DFT results

[r2SCAN+D3(BJ)] chalcopyrite cadmium germanium diarsenide, Nb substitutional on Cd (Nb_Cd), substitution level 1/10: net spin moment of the cell = 1.074 μB, largest spin moment on one atom = 0.661 μB
[DFT-HSE06] orthorhombic ordered Hf0.5Ti0.5O2 in Pnc2: computed widest gap near the Fermi level = 4.909 eV, computed gap between filled and empty levels = 4.909 eV; vs observed: Hf0.5Ti0.5O2 (orthorhombic, Pbcn): optical gap = 3.42 eV (nanostructure, nanocrystalline sputtered film, allowed indirect transition, optical transmission)
[DD-r2SCANH] orthorhombic In2Ga5P2As5 in Imm2: computed widest gap near the Fermi level = 1.238 eV, computed gap between filled and empty levels = 1.238 eV
[HISS] Zr2Nb2CN in P4mm: density of states within about 0.4 eV of the Fermi level = 0.416 states/eV per atom
[DFT-r2SCAN] tetragonal KGdTe4 in P4/nbm, (100) face, slab thickness = 6.7 Å: net moment = 1.2 μB/atom
[DFT-r2SCAN] Fe5NiAl6 in Cmmm, (010) surface, 12.1 Å film: net moment = 0.5 μB/atom
[DFT-r2SCAN] orthorhombic ordered PtGe0.5Si0.5 in Pmc2_1, neutral missing Pt atom (v_Pt) (site 2 of 4), 32 atoms per supercell: density of states within about 0.4 eV of the Fermi level = 0.252 states/eV per atom
[HISS] orthorhombic VCr5 in Cmmm, neutral missing Cr atom (Va_Cr) (next to 8 Cr), 24 atoms per supercell: density of states within about 0.4 eV of the Fermi level = 0.453 states/eV per atom
[DFT-HSE06] hexagonal Sc2TiZn6 in P6/mmm, (10-10) face, slab thickness = 19.2 Å: density of states within about 0.2 eV of the Fermi level = 0.397 states/eV per atom, spin polarisation near the Fermi level = -8.42 %, largest spin moment on one atom = 1.235 μB
[DFT-PBEsol] NbV4Mn5 in P4/mmm, (101) surface, 11.3 Å film: work function = 4.0 eV
[DFT (LDA)] orthorhombic PtPd4Cu3 in Pmma, neutral Pd-on-Pt antisite (Pd_Pt), 32-atom cell, μ_i = μ_i(pure element) (remark: doubtful: it includes the strain energy of another functional's geometry): defect formation energy = 0.1 eV
[DFT-HSE06] Sc2S2BrI, neutral I vacancy in a sheet, 36-atom cell, from the pure elements (remark: doubtful: it includes the strain energy of another functional's geometry): defect formation energy = 2.8 eV